{"compound": "Zr3CoN", "space_group": "#63", "method": "r2SCAN meta-GGA", "fractional change in magnetic moment per fractional change in volume": 2.70, "incompressibility K [GPa]": 159}
{"compound": "CdNpI6", "space_group": "P-31m", "method": "r2SCAN+rVV10", "m*_DOS (electrons) [m_e]": 8.4, "conduction-band effective DOS at room temperature [cm^-3]": 6.1e+20, "energy difference from the first conduction band to the next with the same spin [eV]": 0.00, "mh [m_e]": 3.1, "hole density-of-states effective mass [m_e]": 4.0, "effective DOS Nv (T = 300 K) [cm^-3]": 2e+20}
{"compound": "Ni6ZnGe", "space_group": "P-6m2", "method": "r2SCAN meta-GGA", "calculated E_gap [eV]": 0.0}
{"compound": "TlCoMnCl6", "space_group": "#1", "method": "r2SCAN+U+rVV10 shifted to the HSE06 gap", "n∞": 2.24, "high-frequency relative permittivity": 5.00, "refractive index n (λ = 589 nm)": 2.02, "zero-frequency electronic birefringence Δn(0)": 0.364, "birefringence at a wavelength of 589 nm": 0.455, "direct absorption onset at α = 1 μm⁻¹ [eV]": 1.21}
{"compound": "Sr4NiRh3O12", "space_group": "Im-3m", "method": "r2SCAN+U", "asymmetry parameter of the electric field gradient at Rh": 0.00}
{"compound": "Ba3Cr2O6", "space_group": "#167", "method": "r2SCAN+U", "electron effective mass [m_e]": 3.50}
{"compound": "scheelite-type YTaO4", "method": "r2SCAN meta-GGA", "splitting of the top two valence bands [eV]": 0.00}
{"compound": "K2RhNp3O12", "space_group": "#1", "method": "r2SCAN+U", "modulus of the Rh atomic spin moment with SO coupling [μ_B]": 0.49, "modulus of the Np atomic spin moment with SO coupling [μ_B]": 0.93, "net spin moment μS from a spin-orbit calculation [μB per formula unit]": 1.91}
{"compound": "Li2MnN2", "space_group": "#164", "method": "r2SCAN meta-GGA", "formation enthalpy [eV atom⁻¹]": -0.6}
{"compound": "Rb2NaInSb2", "space_group": "#72", "method": "r2SCAN+rVV10", "first-neighbor distance r(In–Sb) [angstrom]": 2.92, "first-neighbor distance r(Na–Sb) [angstrom]": 3.17, "first-neighbor distance r(Rb–Sb) [angstrom]": 3.69}
{"compound": "Ca2Co3O8", "space_group": "#2", "method": "r2SCAN+U shifted to the HSE06 gap", "calculated absorption edge offset above Eg [eV]": 0.13, "direct absorption onset at α = 10 μm⁻¹ [eV]": 2.91, "direct absorption coefficient at 589 nm [per μm]": 0.00, "photovoltaic efficiency limit of a 0.5 μm film from direct optical transitions [%]": 7.5}
{"compound": "Zn2Pt2O7", "space_group": "Fd-3m", "method": "HSE06 hybrid DFT", "calculated E_gap [eV]": 0.0}
{"compound": "AgCu3In4Te8", "space_group": "#1", "method": "r2SCAN+rVV10", "per-atom electron population of the occupied Ag(4d) states": 9.9, "Ag 4d-band center vs. VBM (occupied states) [eV]": -4.17, "per-atom electron population of the occupied Cu(3d) states": 9.8, "Cu 3d-band center vs. VBM (occupied states) [eV]": -2.22, "per-atom electron population of the occupied In(5s) states": 1.2, "In 5s-band center vs. VBM (occupied states) [eV]": -6.39}
{"compound": "LaBi2O4Se", "space_group": "#123", "method": "r2SCAN meta-GGA", "N(EF) with SOC [per eV per atom]": 0.20}
{"compound": "C20H30Li2N2O12", "space_group": "#2", "method": "r2SCAN+rVV10", "volume [Å³/atom]": 9}
{"compound": "Y2FeO5", "space_group": "Pnma", "method": "r2SCAN+U", "⟨V_Bader⟩(Y) [Å^3]": 12.4, "⟨V_Bader⟩(Fe) [Å^3]": 8.1, "⟨V_Bader⟩(O) [Å^3]": 14.5}